Computed values

A Zn atom (bonded to 4 O; 2.93 Å from the defect) at interstitial H (charge -1; as a hydroxyl; nearest metals Ga at 2.3 Å, Zn at 2.4 Å, In at 2.6 Å, Zn at 2.9 Å and In at 3.0 Å) in amorphous InGaZnO4 of low density (4.75 g/cm³) was studied in r²SCAN (remark: such values missed their lab check; a learned potential made the glass; metals trap two of the electrons, and in HSE06 such forms are almost never as stable as charge +1; the sign means little, as η is near 1), where its ⁶⁷Zn quadrupole coupling C_Q (eQV_zz/h) equals 9.0 MHz and its asymmetry parameter η of the electric field gradient tensor equals 0.93.